Computed values

According to TM, Sc$_4$Cu$_3$AuGa$_4$ (space group Pm) (remark: doubtful: it includes the strain energy of another functional's geometry) has an energy relative to the composition-weighted average of ScCuGa and ScAuGa in their Pnma forms of 5.791 meV/atom.